When an O atom (bonded to 1 In and 2 Ga; 2.87 Å from the defect) at interstitial H (charge -1; as a hydroxyl; nearest metals Zn at 2.4 Å, In at 2.7 Å, In at 2.8 Å, Ga at 2.9 Å and In at 3.1 Å) in amorphous In-Ga-Zn oxide (In:Ga:Zn = 2:2:1) is calculated with HSE06 on r²SCAN geometries (remark: such values missed their lab check; a learned potential made the glass; metals trap two of the electrons, and in HSE06 such forms are almost never as stable as charge +1; the sign means little, as η is near 1), the ¹⁷O quadrupole coupling constant (C_Q) is 5.18 MHz.
When an O atom (bonded to 1 In and 2 Ga; 3.33 Å from the defect) at an O vacancy holding one H (charge -1; as H on metal; the missing O was bonded to 2 In and 1 Zn; nearest metals Zn at 1.7 Å, In at 1.7 Å, In at 2.3 Å, Zn at 3.2 Å and In at 3.3 Å) in underdense amorphous InGaZnO4 of density 5.53 g/cm³ is calculated with HSE06 on r²SCAN geometries (remark: such values missed their lab check; a learned potential made the glass; metals trap two of the electrons, and in HSE06 such forms are almost never as stable as charge +1), the ¹⁷O quadrupole coupling constant (C_Q) is 5.75 MHz.
When a surface O atom (bonded to 2 Al, and to B of the adsorbate; 2.0 Å below the adsorbate-free surface's top heavy atom) beside intact adsorbed BF3 on F-terminated amorphous Al2O3 (7.2 F nm⁻²) (θ = 0.90 nm⁻²) is calculated with r²SCAN+rVV10 (remark: one small patch, and a learned potential made the glass; the surface is metastable, as it has a lower form; a bond of the surface opens), the min. O-Al bond distance is 1.83 Å, the d_max(O–Al) is 2.02 Å and the r(O_surf–B_ads) is 1.43 Å.
We ran rev-vdW-DF2 on the band of the antisymmetric deformation of NH3 bonded to Al (mixed with the scissor of NH2 bonded to Al; 7 modes per cell) on AlN(0001) with three NH2 and one NH3 per four surface Al atoms (one adsorbate on each) (simulation cell of 1.0 nm²) (remark: the slab has an unscreened polarization field) and found that its intensity-weighted centroid of the harmonic frequencies is 1606 1/cm.
When SnO2 (P42/mnm) with Si on 6.25% of the Sn sites (1.7×10²¹ cm⁻³) (periodic array of neutral dopants, at the undoped r2SCAN lattice, no spin-orbit coupling) is calculated with TASK on r²SCAN geometries (remark: not checked against measurements), the Ω_cell × rms electron–dopant matrix element Mkk′ for k and k′ 0.82 Å⁻¹ apart at 1.90 eV from the band edge is 49 eV Å³.
When Ag migration by the vacancy mechanism in Ti2CN [I41/amd] (an ordered alloy, on Ti's site, paired with a vacancy of Ti) is calculated with PBEsol on r²SCAN geometries (remark: the same calculation in r2SCAN missed its lab check; diffusion in real samples may be far faster), the equilibrium-vacancy diffusion activation energy with μ_Ti set to bulk Ti is 9.61 eV.
When Rb4Au7Sn2 [R-3m] (r2SCAN structure) is calculated with PBEsol, the ρ₀λ product along a (constant mean free path approximation) is 53.3 ×10⁻¹⁶ Ω m², the resistivity–mean free path product for transport along c, constant-λ approximation is 34.1 ×10⁻¹⁶ Ω m² and the resistivity × mean free path (constant MFP, based on direction-averaged conductivity) is 44.9 ×10⁻¹⁶ Ω m².
We ran PBE0-D3(BJ) on r²SCAN+rVV10 geometries on the reaction Al-N + H2O → Al-OH + H-N of one molecule with one Al-N bond in amorphous-phase Al3O3N (at a representative 1.89 Å Al–N bond, with the attacked Al coordinated by 2 O and 2 N, and the leaving N by 4 Al at 95°, 105° and 127° to that bond) (remark: a learned potential made the glass) and found that its calculated HOMO–LUMO gap at Γ of the initial molecule-free cell is 5.47 eV.
When CH2NH* → CHNH* + H* on Ru(10-11) is calculated with r²SCAN+rVV10//rev-vdW-DF2 (remark: not checked against measurements), the reaction energy with each species adsorbed separately is -0.57 eV.
We ran r²SCAN-D4//ωB97X-D3(BJ) on the dissociative attachment process e + IrOF4 → O + IrF4⁻ in the gas phase (remark: not checked against measurements) and found that its thermochemical threshold at 0 K is -0.78 eV.
We ran ωB97M-V//ωB97X-D3(BJ) on gaseous Ru(chd)(CO)⁺ (cation of: carbonyl(1,3-cyclohexadiene)ruthenium) and found that its multiplicity of the electronic ground state is 2.
When a C atom occupying an O lattice site in alpha-quartz SiO2 [P3221, no. 154] (energetically preferred configuration in each charge state) is calculated with HSE06 (remark: the supercell may bias an open shell's anisotropy; not checked against measurements), the ε(0/-1) − E_VBM at ΔV/V = -1.5% (hydrostatic) is 5.116 eV, the ε(0/-1) − E_VBM at ΔV/V = +1.5% (hydrostatic) is 5.133 eV, the thermodynamic transition level ε(0/-1) relative to the valence band maximum under -2% biaxial strain in the (001) plane is 5.121 eV, the thermodynamic transition level ε(0/-1) relative to the valence band maximum under +2% biaxial strain in the (001) plane is 5.115 eV, the Fermi level above EV at which the stable charge state changes between 0 and -1, for the lowest-energy defect orientation at -1% strain under uniaxial stress along [100] is 5.126 eV and the Fermi level above EV at which the stable charge state changes between 0 and -1, for the lowest-energy defect orientation at +1% strain under uniaxial stress along [100] is 5.125 eV.
When SiH2(NEt2)2 adsorbed on bare Cu(111) (adsorbed without dissociation, 0.67/nm²) is calculated with r²SCAN+rVV10 (remark: this method missed its lab check), the adsorbate binding energy Eb (more negative = stronger binding) is -1.80 eV.
When aqueous-phase ligand substitution ([Cu(C3H4N2)(H2O)2]⁺ + C3H4N2 → [Cu(C3H4N2)2]⁺ + 2 H2O) (ligand, in any protonation state: imidazole) is calculated with ωB97M-V/SMD//B3LYP-D4 with 12 explicit outer waters plus a DLPNO-CCSD(T) correction found without them (remark: the same calculation in ωB97M-V/SMD missed its lab check; the method's mean absolute error on like measurements is 2.3 log units; a structure keeps a stray imaginary mode), the log10 K_assoc at T = 25 °C is 7.9.
When the gas-phase dissociative ionization e⁻ + AlMe(NEt2) → AlMe + NEt2⁺ (rearranged) + 2 e⁻ is calculated with PBE0-D3(BJ)//ωB97X-D3(BJ) (remark: not checked against measurements), the thermochemical threshold at 0 K is 7.52 eV.
We ran RPBE on rescaled r²SCAN geometries on the B_i-O_i defect pair in Al [Fm-3m, no. 225] (108-site cell, d(B–O) = 3.22 Å, 1 host neighbor in common, CN(B–Al) = 6, CN(O–Al) = 4) (remark: not checked against measurements; takes r2SCAN's k-mesh correction, which is too large for this functional) and found that its binding energy of the complex (positive if association is favoured) is 0.148 eV.
When a Cd atom occupying a Hf lattice site in baddeleyite-type HfO2 (spin-polarized, total moment 0 μB at charge state 0 and 1 μB at charge state -1) is calculated with r²SCAN (remark: one charge is never the lowest (negative U); from an extrapolated curve; such values missed their lab check), the lattice relaxation energy in charge state 0, starting from the relaxed structure of charge state -1 is 1.56 eV.
We ran HSE06 on N on O's site in HfZrO4 [P-1] (an ordered alloy, on the 2i site with 1 Hf + 2 Zr + 1 O neighbours at a mean 2.20 Å, with the pure elements as reservoirs) (remark: not checked against measurements) and found that its formation energy at the VBM for charge state -1 is 7.66 eV.
We ran r²SCAN on a freestanding 3.07-nm-thick (111)-oriented thin film of CoSi2 [Fm-3m, no. 225] (atomic layers: 30, termination: Si on Co (both surfaces), as-cut outer layer spacing: 0.77 Å, adsorbate: H (ordered, top surface), coverage: 8.2 atoms/nm²) (remark: this method missed its lab check on elements' work functions) and found that its electron work function W, mean of the top and bottom sides is 4.72 eV.
We ran rev-vdW-DF2 on r²SCAN+rVV10 geometries on an Li adatom on free-standing bicrystalline graphene with a pentagon-heptagon tilt boundary, θ = 21.8° (remark: not checked against measurements) and found that its through-plane migration barrier across the sheet from the landing site is 3.43 eV.
When an Au atom occupying a Si lattice site in 4H-SiC (4H polytype, hexagonal silicon site, q = -1, 2 unpaired spins, without phonon-carrier scattering, orientation-averaged) is calculated with HSE06 (partly with r²SCAN force constants) + T-matrix and Boltzmann transport (remark: the same calculation in r2SCAN missed its lab check on dopants that give free carriers; the defect's scattering is probably a little low; leaves out scattering by the defect's spin or reorientation; from a small supercell, whose images affect the defect strongly; the force constants are rough), the phonon thermal conductivity at room temperature and a defect density of 1 × 10¹⁷ cm⁻³ is 462 W/(m·K), the phonon thermal conductivity at room temperature and a defect density of 1 × 10¹⁸ cm⁻³ is 419 W/(m·K), the lattice thermal conductivity at room temperature for a defect concentration of 1 × 10¹⁹ cm⁻³ is 280 W/(m·K) and the lattice thermal conductivity at room temperature for a defect concentration of 1 × 10²⁰ cm⁻³ is 103 W/(m·K).
We ran transition-state theory with Eckart tunneling on PW6B95-D3(BJ)//ωB97X-D3(BJ) on the gas-phase reaction CH3C(O)OH + Si(OCH3)(OSiH3)3 → Si(OH)(OSiH3)3 + CH3OC(CH3)O (second reactant: a molecular model of a methoxy group; surface modeled: silica) (remark: not checked against measurements) and found that its log10 k at 100 °C (high-pressure limit, k in cm³ molecule⁻¹ s⁻¹) is -50.4, its log10 k at 200 °C (high-pressure limit, k in cm³ molecule⁻¹ s⁻¹) is -43.2, its log10 k at 300 °C (high-pressure limit, k in cm³ molecule⁻¹ s⁻¹) is -38.5 and its log10 k at 400 °C (high-pressure limit, k in cm³ molecule⁻¹ s⁻¹) is -35.1.
When an O atom (bonded to 3 In; 2.48 Å from the defect) at an O vacancy (charge 0; the missing O was bonded to 1 In and 2 Ga; nearest metals Ga at 1.4 Å, In at 1.9 Å, Ga at 2.0 Å, In at 3.5 Å and In at 3.6 Å) in amorphous oxide with a metal composition of In:Ga:Zn = 4:1:1 is calculated with r²SCAN (remark: not checked against measurements; a learned potential made the glass; with the core hole its sign may differ), the initial-state chemical shift of the O 1s binding energy from its mean in the defect-free film is 0.08 eV and the ΔEB(O 1s, initial state) with respect to the same site in the defect-free cell is -0.07 eV.
We ran rev-vdW-DF2//r²SCAN+rVV10 on the reaction MoCl5 → MoCl4* + Cl* at a full inhibitor layer of (dimethylamino)trimethylsilane (bound by SiMe3(NMe2) + H* → SiC3H9* + C2H7N; 3.0 per nm²), less one molecule per cell, on hydroxylated m-ZrO2(-111) with 4.5 × 10¹⁴ bridging OH/cm² (supercell area of 1.33 nm²) (remark: not checked against measurements) and found that its transition-state level, with the zero of energy at the separated reactants is -1.19 eV, its Ea from the adsorbed state is 0.48 eV and its ETS(inhibited) − ETS(uninhibited), each at its best site is 1.28 eV.